Calculated properties

vdW-DF3-opt1 run on Y4PdS2 (space group Cmcm), neutral C_i center, 28-atom cell finished: density of states within about 0.4 eV of the Fermi level = 0.639 states/eV per atom
DFT (PBEsol) run on Cu7Ge (space group Fm-3m), Bi substituting for Ge, 1 in 4 (remark: doubtful) finished: density of states within about 0.4 eV of the Fermi level = 0.323 states/eV per atom
DFT (r2SCAN) run on Cd6Sn2S4TeSe3 (space group Fmm2) finished: density of states within about 0.4 eV of the Fermi level = 0.115 states/eV per atom, energy of mixing from Cd3SnS2Se2 and Cd3SnS2Te2 in the Pmm2 structure = 3.342 meV/atom
DFT (PBEsol) run on Ca2YAg (space group P4mm), neutral V_Y center, 32-atom cell finished: density of states within about 0.4 eV of the Fermi level = 1.118 states/eV per atom
DFT (PBEsol) run on PdAu3 (space group Pmm2), neutral V_Au center (site 3 of 3), 32-atom cell finished: density of states within about 0.4 eV of the Fermi level = 0.406 states/eV per atom
vdW-DF2 run on Ru5Ni6Co (space group Immm) finished: density of states within about 0.4 eV of the Fermi level = 1.525 states/eV per atom, spin polarisation near the Fermi level = -3.11 %, largest spin moment on one atom = 1.211 μB
r2SCAN+SOC run on Ti4C2PSe (space group P-6m2), neutral C vacancy, 32-atom cell finished: density of states within about 0.4 eV of the Fermi level = 0.439 states/eV per atom
DFT (PBEsol) run on Hf2Zr2Co2In5 (space group P2/m), neutral Zr_i center, 33-atom cell finished: density of states within about 0.4 eV of the Fermi level = 0.569 states/eV per atom
DFT (PBEsol) run on Ru3NiAl4 (space group Pmmm), Ag_Ni center, 1 in 4 finished: density of states within about 0.4 eV of the Fermi level = 0.497 states/eV per atom
hybrid DFT (HSE06) run on Ba3Al5 (space group P6_3/mmc), Ge_Al center (3-fold site), 1 in 20 finished: density of states within about 0.4 eV of the Fermi level = 0.330 states/eV per atom
DFT (r2SCAN) run on In4Bi2SeS7 (space group Cm) finished: density of states within about 0.4 eV of the Fermi level = 0.257 states/eV per atom
DFT (PBEsol) run on KRbLiHgF6 (space group F-43m) finished: density of states within about 0.4 eV of the Fermi level = 0.452 states/eV per atom, shear modulus (Hill average) = 14.93 GPa, Young's modulus (Hill average) = 40.28 GPa, highest zone-centre vibration of the computed cell = 443.3 cm⁻¹, longitudinal speed of sound in a polycrystal = 3.587 km/s